Simulation summary

We ran HSE06@PBE on HfSn3O8 (P2) (at 6 GPa) and found that its calculated Eg (direct) is 4.428 eV.
We ran DFT-r2SCAN on the lanthanum nickel germanide LaNi2Ge (Cmcm, #63) (-1.6% (001) biaxial strain) and found that its volume per atom is 17.6 A^3/atom.
When AlTaO4 (Cmcm) is calculated with SevenNet-l3i5 (machine-learned potential), the G_VRH is 42.82 GPa, the E_VRH is 111.1 GPa, the ν_VRH is 0.297, the isotropic aggregate VP is 4.916 km/s, the polycrystalline shear wave velocity is 2.640 km/s and the elastic Debye temperature θD is 380.8 K.
When Cu2Ag2EuNaGe4 (C222, #21) is calculated with HSEsol, the calculated Eg is 0.00 eV.
We ran DFT-r2SCAN on the gold silicide Au5Si (C2/m, #12) and found that its average DOS within approximately ±0.2 eV of the Fermi level is 0.263 states/eV per atom.
When C8H7SbTe2 (P21, #4) is calculated with HSE06+D3(BJ), the calculated Eg (direct) is 1.108 eV.
We ran DFT-PBEsol on the magnesium tin bromide MgSnBr6 (R-3, #148) and found that its c33 is 53.62 GPa, its c44 is 18.60 GPa, its isotropic aggregate VP is 3.087 km/s, its polycrystalline shear wave velocity is 1.795 km/s and its elastic Debye temperature θD is 195.2 K.
When C7H7ClO4 (P-1, #2) (pressurized to 2 GPa) is calculated with OFR2, the direction-averaged hole mass mh (harmonic mean) is 3.294 m_e.
When tungsten pentoxide (C2/c, #15) is calculated with DFT-PBEsol, the average DOS within approximately ±0.4 eV of the Fermi level is 0.301 states/eV per atom.
We ran DFT-HSE06 on the magnesium aluminum gallium oxide Mg2Al3GaO8 (R-3m, #166) (remark: doubtful: it includes the strain energy of another functional's geometry) and found that its formation energy per atom is -2.92 eV per atom.
When PtTe2O6F2 (P-3, #147) is calculated with LAK, the average DOS within approximately ±0.4 eV of the Fermi level is 0.417 states/eV per atom.
When AuSe2Br6 (P-1, #2) (pressurized to 1 GPa) is calculated with rMS-RPBEl, the average DOS within approximately ±0.2 eV of the Fermi level is 0.316 states/eV per atom.